CrBe (space group P4/mmm), (101) surface, no spin by PBE -> vacuum work function 5.0 eV
(041)-oriented RhTh3 surface (space group Cmcm, orthorhombic) by r2SCAN -> vacuum work function 3.0 eV
(10-11)-oriented Rh2YLa2 surface (space group R-3, rhombohedral) by r²SCAN+rVV10 -> vacuum work function 2.9 eV
RaBaCuSi (space group Pmmn), (001) surface by r2SCAN -> vacuum work function 2.3 eV
(100)-oriented Ni5S8 surface (space group F-43m, cubic), NSP calculation by PBE -> vacuum work function 5.4 eV
Ac3Mg3Ni2Zn (space group P-62m), (10-11) surface, no spin by r2SCAN -> vacuum work function 3.0 eV
La2ScMg (space group Fm-3m), (331) surface by PBE -> vacuum work function 3.1 eV
(11-20)-oriented Al4Co2Ca3Si7 surface (space group P-3m1, trigonal), NSP calculation by r2SCAN -> vacuum work function 4.2 eV
(110)-oriented Ga2PtLi surface (space group Fm-3m, cubic) by PBE -> vacuum work function 4.1 eV
Cs2Ta3SnSb4 (space group R-3m), (0001) surface by r²SCAN+rVV10 -> vacuum work function 1.4 eV
(10-12)-oriented AuCuBa surface (space group P6_3/mmc, hexagonal) by r²SCAN+rVV10 -> vacuum work function 2.8 eV
(001)-oriented Hf2Sb surface (space group C2/m, monoclinic) by r²SCAN+rVV10 -> vacuum work function 3.8 eV
(001)-oriented CuBaSb surface (space group P4/nmm, tetragonal) by r2SCAN -> vacuum work function 2.0 eV
(100)-oriented thorium monoxide surface (space group Fm-3m, cubic) by PBE -> vacuum work function 2.8 eV
(102)-oriented TlRuAc2 surface (space group P4/mmm, tetragonal) by r²SCAN+rVV10 -> vacuum work function 2.9 eV
(111)-oriented Ir3Cr surface (space group Pm-3m, cubic) by PBE -> vacuum work function 5.2 eV